DFT results

Crystal; Space group; System; Method; Remark; Work function Φ [eV]
Mn-Fe-Co compound MnFe2Co; P-6m2; (11-20) facet, 4.9 Å thin film; HSE06 hybrid DFT; doubtful; 3.83
tantalum tungsten selenide (Ta4WSe10); -; Sb on the Ta site (site 4 of 4) in a sheet, 1 in every 8 substituted; r2SCAN+SOC; -; 5.42
HfZrCN; I-4m2; (100) surface, 4.6 Å film; DFT-LDA; -; 2.69
Ta-Ru-Rh compound Ta6Ru5Rh; -; slab cut parallel to the (100) plane, ~12 Å slab cut parallel to the {110} planes of the tetragonal parent structure; DFT (PBEsol); -; 4.58